Computed values

| crystal | space group | theory | result |
|---|---|---|---|
| LaNiOs | Imma, no. 74 | r2SCAN | La 5d PDOS at EF (states/eV/La atom) 0.37; La 4f PDOS at EF (states/eV/La atom) 0.061; Ni 3d PDOS at EF (states/eV/Ni atom) 0.67; Os 5d PDOS at EF (states/eV/Os atom) 0.64 |
| CmPSe₄ | P1̄, no. 2 | r²SCAN+rVV10 | formation energy per atom -0.93 eV/atom |
| K₃HSe₂O₈ | C2/c, no. 15 | r2SCAN | electron effective mass along the b axis 0.58 m0; electron effective mass in a direction tilted 8 degrees from the c axis 0.60 m0; mn* at 8° to the bc-plane normal 0.68 m0 |
| HfV6P4 | P-6m2 | r2SCAN | magnetic moment per atom 0.21 μB/atom |
| Sc₃AuZn₂ | P3̄m1, no. 164 | r2SCAN | ρλ product along the least favorable axis 16.2 ×10⁻¹⁶ Ω m² |
| YNi₄Sn₆ | I4̄2m, no. 121 | r2SCAN | ε2^inter(3 eV) 16; ε2^inter(5 eV) 9.5 |
| La8Sb5Te | I-4 | r²SCAN+rVV10 | mean Bader atomic volume of lanthanum 25.7 Å³; mean Bader atomic volume of antimony 41.0 Å³; mean Bader atomic volume of tellurium 40.0 Å³ |
| TiAg₃Zn₄ | P4/mmm, no. 123 | r2SCAN | density of states at the Fermi energy 0.32 per eV per atom |
| Mg₇NiO₈ | P4/mmm, no. 123 | r²SCAN+U | hole effective mass in the ab plane 2.3 m0; c-axis hole mass mh,c 3.5 m0 |
| Sr4LaAg5 | P4/mmm | r2SCAN | formation energy per atom -0.24 eV/atom |
| CaBi₄Si₃O₁₃ | P6₃, no. 173 | r2SCAN | number of electrons in occupied 2p states per O atom 5.1; normalized first moment of the occupied O 2p projected density of states about the VBM -2.76 eV |
| Ca3NiP4 | Immm | r2SCAN | real part of the dielectric constant at a wavelength of 633 nm 4.9; optical dielectric constant (imaginary part, 633 nm) 6.2 |
| C₂₈H₂₀CuN₆O₈S₂ | P1̄, no. 2 | r²SCAN+rVV10 shifted to the HSE06 gap | static refractive index n(0) 1.82; ε_inf 3.33; 589 nm refractive index 1.89; Δn(λ → ∞) 0.336; birefringence (λ = 589 nm) 0.390; lowest photon energy with direct absorption coefficient α_dir ≥ 1 μm⁻¹ 2.69 eV |
| RbAmO3 | Pm-3m | r2SCAN | absolute local spin moment on Am including SOC 3.81 μB |
| Mg₂RhGe₂ | P4/mbm, no. 127 | r2SCAN | ε2^inter(3 eV) 20; ε2^inter(5 eV) 10 |
| Ba₄CePd₃O₁₂ | C2/m, no. 12 | r²SCAN shifted to the HSE06 gap | lowest photon energy with direct absorption coefficient α_dir ≥ 1 μm⁻¹ 3.50 eV; calculated blueshift of the absorption onset from the bandgap 0.08 eV; lowest photon energy with direct absorption coefficient α_dir ≥ 10 μm⁻¹ 3.81 eV; direct-transition absorption coefficient α(589 nm) 0.00 per μm; photovoltaic efficiency limit of a 0.5 μm film from direct optical transitions 1.2 % |
| AgCrHfS₄ | P2, no. 3 | r²SCAN shifted to the HSE06 gap | static refractive index n(0) 2.85; ε_inf 8.13; 589 nm refractive index 3.35; Δn(λ → ∞) 0.220; birefringence (λ = 589 nm) 0.463; lowest photon energy with direct absorption coefficient α_dir ≥ 1 μm⁻¹ 2.19 eV |
| Sc3Fe2RhGe3 | Amm2 | r2SCAN | number of electrons in occupied 4s states per Ge atom 1.4; DOS-weighted average of E − EF over occupied Ge 4s states -9.15 eV; number of electrons in occupied 4p states per Ge atom 3.3; DOS-weighted average of E − EF over occupied Ge 4p states -2.99 eV |
| La₂CuMnO₆ | C2/m, no. 12 | r²SCAN+U | magnitude of the Cu quadrupole coupling constant 113 MHz; Cu NQR frequency ν_NQR (highest line) 56.4 MHz; electric field gradient (EFG) Vzz at manganese nuclei -3.03 ×10²¹ V/m²; asymmetry parameter of the electric field gradient at Mn 0.18; magnitude of the Mn quadrupole coupling constant 24.2 MHz; Mn NQR frequency ν_NQR (highest line) 7.21 MHz |
| ScIrGaAl₄ | P4/mmm, no. 123 | r2SCAN | Ir–Al nearest-neighbor distance 2.50 Å; Ga–Al nearest-neighbor distance 2.89 Å; Sc–Al nearest-neighbor distance 2.89 Å |
| BaCa₂BiAs | P4mm, no. 99 | r²SCAN+rVV10 | C11 56.4 GPa; C12 11.2 GPa; C13 21.8 GPa; C33 27.6 GPa; C44 6.0 GPa; C66 19.9 GPa |
| La₃Rh₂PdSn₃ | P6̄2m, no. 189 | r2SCAN | R(450 nm) 49 %; R(550 nm) 50 %; R(633 nm) 54 %; R(650 nm) 54 % |
| ZrICl₂ | Cmcm, no. 63 | r²SCAN+rVV10 | Zr–Cl nearest-neighbor distance 2.55 Å; Zr–I nearest-neighbor distance 2.90 Å |
| Sr₆In₂ON | Fm3̄m, no. 225 | r²SCAN+rVV10 | formation energy per atom -1.09 eV/atom |